{"formula": "ordered K0.5Na0.5Ta0.5Nb0.5O3", "sg": "Pmm2", "xc": "DFT (PBE)", "average distance from Na to its 12 nearest neighbors [angstrom]": 2.840}